Calculated properties

Formula & Symmetry & Method & Remark & Largest spin moment on one atom [μB] \\
\hline
orthorhombic Li$_3$IrO$_4$ & Cmmm, orthorhombic & DFT-r2SCAN & not the ground state & 0.898 \\